When La2Ni2In (space group P4/mbm) is calculated with r2SCAN+rVV10, the elongation of the Wulff shape is 1, the equilibrium morphology flatness is 1.034, the dominant facet family's share of the equilibrium crystal shape (ECS) area is 47 %, the surface energy weighted by Wulff facet area fractions is 1.14 J/m^2, the formation energy E_f of 5 nm NPs is -0.232 eV/atom and the equilibrium morphology sphericity is 0.95.